In3Al2As4Sb in C2, Mg_{Al} (next to 4 As), 1 in 6
functional: SevenNet-l3i5 (machine-learned potential)
substitution energy: -0.31 eV

SrBi2O4 in C2/m, Ba_{Sr}, 1 in 4
functional: rev-vdW-DF2
remark: doubtful: it includes the strain energy of another functional's geometry
substitution energy: 0.18 eV

LaPtAuGa2 in Cmme, Ir_{Pt}, 1 in 6
functional: MACE-MPA-0 (machine-learned potential)
substitution energy: 0.84 eV

Al6Ge5 in #167, Bi dopant on an Al site, substitution level 1/24
functional: r²SCAN
substitution energy: 1.72 eV

Sn6Ge5Si in P3m1, Ga_{Sn} (site 4 of 6), 1 in 24
functional: GGA-PBEsol
substitution energy: -0.24 eV

K2PbO3 (potassium plumbate) in Cmc21, Sc_{Pb}, 1 in 6
functional: vdW-DF-cx
remark: doubtful: it includes the strain energy of another functional's geometry
substitution energy: -5.14 eV

V3CoNi2Si3 in P3m1, As_{Si} (site 2 of 3), 1 in 12
functional: r²SCAN
remark: doubtful: the cells may be in different spin or electronic states, so their differences needn't come from the stated change
substitution energy: -0.71 eV

Te2Se in R3m, P substituting for Se, 1 in 16
functional: rVV10
substitution energy: 1.13 eV

double perovskite MgLa2GeO6, Cd_{La}, 1 in 6
functional: GGA-PBEsol
substitution energy: 8.02 eV

In4Ga4P3As5 in Pm, Si substituting for As (site 3 of 5), 1 in 10
functional: GGA-PBEsol
remark: doubtful
substitution energy: 1.29 eV

Sc2RuAgC in P4/mmm, N_{C}, 1 in 6
functional: r²SCAN
substitution energy: -1.85 eV

M-yttrium niobate, Sr_{Y}, 1 in 8
functional: r2SCAN+D3(BJ)
remark: doubtful: it includes the strain energy of another functional's geometry
substitution energy: 4.86 eV

Fr2KAlCl6 in Fm-3m, Na_{K}, 1 in 4
functional: PET-MAD-S 1.6 (machine-learned potential)
substitution energy: 0.41 eV

YSc2In3N6 in Pmm2, Cd substituting for In (site 1 of 3), 1 in 6
functional: MACE-MPA-0 (machine-learned potential)
substitution energy: 0.92 eV

FePt5 in C2/m, Al_{Pt} (site 2 of 3), 1 in 40
functional: GGA-PBEsol
substitution energy: -1.99 eV

Cs3RbCu2As2 in Pm, Ba substituting for Rb, 1 in 4
functional: WC
remark: doubtful: it includes the strain energy of another functional's geometry
substitution energy: -0.17 eV